GaAlSb2 (space group P63mc) by rev-vdW-DF2 → volume 28.1 Å³/atom